{"formula": "zinc-blende SiC", "case": "+2% [001] uniaxial strain", "experiment": "unstrained SiC (zincblende, F-43m): electron mass 0.31 m_e", "xc": "GGA-PBEsol", "mean electron mass [electron masses]": 0.29}